Calculations on NTi2Zn MAX phase (-1.2% uniaxial strain along [1-100]) with DFT (r2SCAN) yield an electronic density of states near the Fermi level (within about 0.2 eV) of 0.516 states/eV per atom, a strain energy of 1.794 meV per atom and a uniaxial stress (tension positive) of -3.433 GPa. Calculations on ordered CdSnSe0.5Te1.5 (space group R3m, rhombohedral) with DFT (r2SCAN) yield an electronic density of states near the Fermi level (within about 0.2 eV) of 0.098 states/eV per atom, a Hill shear modulus of 23.11 GPa, a Hill Young's modulus EH of 60.25 GPa, a stiffness matrix element C11 of 81.94 GPa, a stiffness matrix element C12 of 35.75 GPa and a stiffness matrix element C13 of 37.37 GPa. Calculations on Ta2RuNi (space group P4/mmm) with DFT (r2SCAN) yield an electronic density of states near the Fermi level (within about 0.2 eV) of 0.802 states/eV per atom and a Fermi velocity averaged over the Fermi surface of 5.013 10⁵ m/s. Calculations on Ni2Si2Ta (space group I4/mmm, tetragonal) with BLYP yield an electronic density of states near the Fermi level (within about 0.2 eV) of 0.525 states/eV per atom. With vdW-DF-C09, we obtain for GeNbTa (space group Fmmm, orthorhombic) an electronic density of states near the Fermi level (within about 0.2 eV) of 0.648 states/eV per atom. Calculations on LaPPt3 (space group P4mm, tetragonal) with DFT (r2SCAN) yield an electronic density of states near the Fermi level (within about 0.2 eV) of 0.577 states/eV per atom, a ħω_p (directional average) of 3.878 eV, an ωp (basal plane) of 3.746 eV, a ħω_p,c of 4.128 eV, an orientation-averaged ρλ product of 15.68 10⁻¹⁶ Ω m² and a product of resistivity and electron mean free path in the ab plane of 16.00 10⁻¹⁶ Ω m². With DFT (PBEsol), we obtain for Ag2Al2CuIr (space group F222, orthorhombic) an electronic density of states near the Fermi level (within about 0.2 eV) of 0.285 states/eV per atom, a ħω_p (directional average) of 4.959 eV and an orientation-averaged ρλ product of 15.30 10⁻¹⁶ Ω m². Calculations on AlGaLaY (space group F-43m, cubic) with DFT (r2SCAN) yield an electronic density of states near the Fermi level (within about 0.2 eV) of 0.388 states/eV per atom, a Fermi velocity averaged over the Fermi surface of 5.419 10⁵ m/s, a ħω_p (directional average) of 3.835 eV and an orientation-averaged ρλ product of 22.40 10⁻¹⁶ Ω m². Calculations on BaIn3Mg (space group I-4m2, tetragonal) (+0.5% biaxial strain in the (001) plane) with hybrid DFT (HSE06) yield an electronic density of states near the Fermi level (within about 0.2 eV) of 0.275 states/eV per atom, a strain energy of 0.411 meV per atom and a mean in-plane stress (negative in compression) of 0.381 GPa. With HSE12s, we obtain for In2LiPd (space group Fm-3m, cubic) an electronic density of states near the Fermi level (within about 0.2 eV) of 0.216 states/eV per atom and a Fermi velocity averaged over the Fermi surface of 12.87 10⁵ m/s. Calculations on Au4Si (space group I-42m, tetragonal) (-3% uniaxial strain along [110]) with r2SCAN+D3(BJ) yield an electronic density of states near the Fermi level (within about 0.2 eV) of 0.109 states/eV per atom, a strain energy of 1.968 meV per atom and a uniaxial stress (tension positive) of -1.590 GPa. With r2SCAN+rVV10, we obtain for VPt3 (space group Pm-3m) (-1.5% uniaxial strain along [001]) an electronic density of states near the Fermi level (within about 0.2 eV) of 0.949 states/eV per atom, a spin polarization around the Fermi energy of 63.74 %, a highest spin moment of any atom of 1.671 μ_B, a strain energy of 2.650 meV per atom and a uniaxial stress (tension positive) of -3.753 GPa. When unstrained VPt3 (phase not stated) is measured, the ordered moment is 1 μB (for V, 1.7 K, atomically ordered).